Calculated properties

α-cristobalite SiO2(101) surface with 4.9 single silanol groups per nm², band of the N-H stretch of NH bonded to Hf and N (one mode per cell) at the reacting site after the step O-HfCl3* + Me2NNH2 → O-HfCl2(NHNMe2)* + HCl (earlier: HfCl4 binds at O-H and loses Cl as HCl), 1.6 nm² surface cell; r2SCAN+rVV10 (remark: such values missed their lab check in r2SCAN+rVV10; the product may have lower forms); harmonic vibrational frequency: 3491 1/cm; anharmonic frequency (Morse estimate): 3323 1/cm; ω_harm (D in place of H): 2559 1/cm
carbon (Fd-3m), Sn_C-Be_C associate, q = +1, S = 1/2, approximate Cs symmetry; PBEsol on HSE06 geometries; sum of Be atomic spin populations: 0.02 electrons; sum of C atomic spin populations: 0.95 electrons; sum of Sn atomic spin populations: 0.03 electrons
the third transition state in the aqueous cleavage of the Si-O bond of Si(OH)3-OSi(OH)2F (a cluster model of SiO2) by HF, 3 further explicit waters, etchant at 1 mol/L, associative path; at this point: Si-O breaks; B3LYP-D4/C-PCM; Si–O(leaving group) distance: 2.220 Å; magnitude of the imaginary vibrational frequency: 130 1/cm
hexagonal lanthanum(III) oxide (P-3m1), H_i-N_O associate, charge +1, spin 1/2, on the O site with 6 La at a mean 2.73 Å, about C1 symmetry, nucleus: La with 6 O at 2.32 to 2.76 Å and 1 N at 2.80 Å, 2.8 Å from the atom with the most spin; HSE (remark: this charge is never the stable one; the isotropic part lacks core polarization); isotropic hyperfine constant a_iso of ¹³⁹La: -15.3 MHz; ¹³⁹La dipolar hyperfine term A_dip (A∥ = A_iso + 2A_dip): -1.08 MHz
RuH2(PF3)4(ads) → RuH2(PF3)3(ads) + PF3(ads) on RuAl(100) (Al termination, H precoverage 13.6 nm⁻²), supercell area of 1.61 nm²; harmonic transition-state theory on optB88-vdW//rev-vdW-DF2 (remark: the same calculation in rev-vdW-DF2 missed its lab check on clean surfaces' barriers; any barrier to entering the layer is left out; only an estimate, as no saddle converged; may be too fast, as any rise to the separated fragments isn't counted); log10 of the reactive sticking coefficient at 300 °C, neglecting site blocking by the layer: 0.0
single adatom of Sb at a step of type A (square microfacet) on Ir(111); r2SCAN+rVV10 (remark: not checked against measurements); E_ads(step foot) relative to the gas-phase atom (negative = exothermic): -5.900 eV
gaseous GeCl(NH2)2, name: diamidochlorogermanium; G0W0@ωB97X-D3(BJ)//ωB97X-D3(BJ) (remark: not checked against measurements); vertical ionization energy from occupied level 7 (counted from the HOMO, degenerate levels as one): 12.2 eV; vertical ionization energy from occupied level 8 (counted from the HOMO, degenerate levels as one): 13.2 eV; vertical ionization energy from occupied level 9 (counted from the HOMO, degenerate levels as one): 13.6 eV; vertical ionization energy from occupied level 10 (counted from the HOMO, degenerate levels as one): 13.7 eV; vertical ionization energy from occupied level 11 (counted from the HOMO, degenerate levels as one): 14.1 eV; vertical ionization energy from occupied level 12 (counted from the HOMO, degenerate levels as one): 16.8 eV
BiSbTe3 (P2/m), Cr_i, atomically ordered alloy; DD-RSH-CAM (remark: an unsure finite-size correction; a lower state may be missing; a charge may not be stable; this method missed its lab check on levels); zero-phonon transition energy for hole capture by the q = +1 defect: 0.28 eV; reorganisation energy λ for hole capture by a centre of charge +1: 0.18 eV; mean energy of the phonons coupled to hole capture by a centre of charge +1: 12 meV; lower bound on the HR factor for hole capture at charge +1: 14.9; classical hole capture barrier (q = +1): 0.01 eV